Simulation summary

Crystal & Space group & System & Method & Result \\
\hline
MgO & Fm-3m & vanadium (V, which isn't a vacancy) on Mg's site & r²SCAN & V local moment for q = 0 (PAW sphere) 2.60 μ_B \\
monoclinic ZrO₂ & P2₁/c, #14 & vanadium incorporated on the zirconium sublattice & r²SCAN & V local moment for q = -2 (PAW sphere) 2.52 μ_B \\